crystal, space group, case, functional, remark, result
monoclinic BiGaSr4, "C2/c, No. 15", -, PBEsol, -, N(E) within ~0.4 eV of E_F 0.739 states/eV per atom
Ti, Fm-3m, "Mn substituting for Ti, 1 in 27", r²SCAN, -, N(E) within ~0.4 eV of E_F 1.514 states/eV per atom; spin polarization near E_F -1.72 %; net spin magnetization integrated over the cell 2.806 μ_B; maximum site-projected spin moment 3.737 μ_B
tetragonal BiCu2Pd9, "P4/mmm, No. 123", "Au_Pd (site 2 of 4), sublattice concentration 1/18", HSE06, -, N(E) within ~0.4 eV of E_F 0.485 states/eV per atom
tetragonal CuAg4Mg5, "P4/mmm, No. 123", "Va_Ag⁰ (8-fold site), periodic cell with 40 atoms", r²SCAN+D4, -, N(E) within ~0.4 eV of E_F 0.278 states/eV per atom
hexagonal Au3Sr7, "P63mc, No. 186", "Va_Sr⁰ (site 3 of 3), periodic cell with 40 atoms", PBEsol, -, N(E) within ~0.4 eV of E_F 0.772 states/eV per atom
tetragonal FeHf4Si, "P4/mcc, No. 124", -, LDA, -, N(E) within ~0.4 eV of E_F 1.029 states/eV per atom
Ta5Mo2, R-3m, -, OFR2, -, N(E) within ~0.4 eV of E_F 0.946 states/eV per atom
AlTi2C MAX phase, -, "Au_Al, sublattice concentration 1/8", mBEEF, -, N(E) within ~0.4 eV of E_F 0.445 states/eV per atom
Ti3Se4, P63/m, "Rh substituting for Ti, 1 in 12", HSE06, -, N(E) within ~0.4 eV of E_F 0.433 states/eV per atom
Ba2TiMoO6, Fm-3m, "neutral Ti vacancy, 40-atom cell", r²SCAN, doubtful, N(E) within ~0.4 eV of E_F 0.188 states/eV per atom
trigonal Sr3Si5, "P31m, No. 157", "Va_Si⁰ (8-fold site), periodic cell with 48 atoms", vdW-DF2, -, N(E) within ~0.4 eV of E_F 0.316 states/eV per atom
TiNb2WC2, Pm, -, r²SCAN+SOC, -, N(E) within ~0.4 eV of E_F 0.446 states/eV per atom
θ-CuGa2, P4/mmm, "Zn substituting for Cu, 1 in 8", r²SCAN, -, N(E) within ~0.4 eV of E_F 0.251 states/eV per atom
orthorhombic Zn4AgLa2Ge3, "C222, No. 21", "Al_Ge (4-fold site), sublattice concentration 1/9", PBEsol, -, N(E) within ~0.4 eV of E_F 0.320 states/eV per atom
tetragonal CoCuLaP2, "I-4m2, No. 119", "Lu_La, sublattice concentration 1/5", PBEsol, -, N(E) within ~0.4 eV of E_F 0.513 states/eV per atom
TiSiNbGe3, C2, "neutral Si-on-Nb antisite, 36-atom cell", r²SCAN+D3(BJ)-ATM, -, N(E) within ~0.4 eV of E_F 0.353 states/eV per atom
cubic nickel antimonide sulfide, "P213, No. 198", "Ge_Sb, sublattice concentration 1/8", PBEsol, -, N(E) within ~0.4 eV of E_F 0.453 states/eV per atom
orthorhombic NiV2Ta3, "Cmmm, No. 65", -, LDA, -, N(E) within ~0.4 eV of E_F 1.181 states/eV per atom
tetragonal Pd3PtCa2Si4, "P-4m2, No. 115", "Pt_Si⁰ (site 1 of 3), periodic cell with 40 atoms", r²SCAN+SOC, -, N(E) within ~0.4 eV of E_F 0.443 states/eV per atom
tetragonal In2ZrSc9, "P4/mmm, No. 123", -, r²SCAN+SOC, -, N(E) within ~0.4 eV of E_F 1.282 states/eV per atom
monoclinic CoHf3Si3, "C2/m, No. 12", "Sb_Si (next to 3 Co, 5 Hf and 1 Si), Sb doping level: 8.33%", HSE06, "doubtful: the average over energy may be far from the value at the Fermi level itself, and can even change the other way", N(E) within ~0.4 eV of E_F 0.369 states/eV per atom
monoclinic Sn3Ge6Si, "Cm, No. 8", "Al_Sn (site 1 of 3), sublattice concentration 1/9", HSE03, -, N(E) within ~0.4 eV of E_F 0.143 states/eV per atom
orthorhombic copper(II) stannate, "Pmma, No. 51", -, r²SCAN+rVV10, -, N(E) within ~0.4 eV of E_F 0.239 states/eV per atom; spin polarization near E_F -93.15 %; maximum site-projected spin moment 0.675 μ_B
Pa3As4, I-43d, "neutral As interstitial, 28-atom cell", HSE06, -, N(E) within ~0.4 eV of E_F 0.847 states/eV per atom
monoclinic NiCo5, "Pm, No. 6", -, OFR2, -, N(E) within ~0.4 eV of E_F 0.897 states/eV per atom; spin polarization near E_F -64.54 %; maximum site-projected spin moment 1.710 μ_B
rhombohedral Pb2AsI, "R3m, No. 160", "Va_Pb⁰ (6-fold site), periodic cell with 28 atoms", HSE06, -, N(E) within ~0.4 eV of E_F 0.231 states/eV per atom
W3CrCN3, P3m1, "neutral H interstitial, 32-atom cell", vdW-DF3-opt1, -, N(E) within ~0.4 eV of E_F 0.536 states/eV per atom
Mg6ZnGa, C2/m, "neutral Ga-on-Zn antisite, 32-atom cell", HSE06, -, N(E) within ~0.4 eV of E_F 0.346 states/eV per atom
orthorhombic Ni3ScB2, "Imma, No. 74", "Ni_Sc⁰, periodic cell with 36 atoms", PBEsol, -, N(E) within ~0.4 eV of E_F 0.491 states/eV per atom
β-niobium subcarbide, "P-31m, No. 162", "B_C (site 1 of 2), B doping level: 8.33%", PBEsol, -, N(E) within ~0.4 eV of E_F 0.523 states/eV per atom
tetragonal AlCo2Ge, "P4/mmm, No. 123", "Al_Co⁰, periodic cell with 32 atoms", PBEsol, -, N(E) within ~0.4 eV of E_F 0.595 states/eV per atom
michenerite (BiPdTe), -, -, PBEsol, -, N(E) within ~0.4 eV of E_F 0.435 states/eV per atom